{"compound": "Si₈CGe₇", "space_group": "Pm, #6", "method": "PET-MAD-S 1.6 (machine-learned potential)", "bulk modulus [GPa]": 86}
{"compound": "LaIrGe2Si", "space_group": "I4mm", "method": "SevenNet-0 (machine-learned potential)", "bulk modulus [GPa]": 124}
{"compound": "BaSr₂FeO₅", "space_group": "Immm, #71", "method": "DFT-PBEsol", "remark": "doubtful", "bulk modulus [GPa]": 112}
{"compound": "LiIn₂BiSe₂", "space_group": "I4̄m2, #119", "method": "DFT-r2SCAN", "bulk modulus [GPa]": 34}
{"compound": "KAlSTe", "space_group": "I2₁2₁2₁, #24", "method": "DFT-r2SCAN", "bulk modulus [GPa]": 27}
{"compound": "GaAlBSb₃", "space_group": "Imm2, #44", "method": "DFT-r2SCAN", "bulk modulus [GPa]": 65}
{"compound": "WInO4", "space_group": "P21/c", "method": "DFT-PBEsol", "bulk modulus [GPa]": 182}
{"compound": "Cd3Zn4SSe6", "space_group": "Cm", "method": "DFT-PBEsol", "bulk modulus [GPa]": 60}
{"compound": "V₅WRu₄", "space_group": "P4/mmm, #123", "method": "SevenNet-l3i5 (machine-learned potential)", "bulk modulus [GPa]": 268}
{"compound": "CuAgAl₂Te₄", "space_group": "I4̄, #82", "method": "DFT-HSE06", "bulk modulus [GPa]": 46}
{"compound": "LuNiGa₂", "space_group": "Cmcm, #63", "method": "DFT-r2SCAN", "bulk modulus [GPa]": 112}
{"compound": "Ba₂IrZn₆", "space_group": "P3̄m1, #164", "method": "PET-OMat-S (machine-learned potential)", "remark": "doubtful: it relaxed to a cell whose proportions differ from the given one's by over 8%", "bulk modulus [GPa]": 32}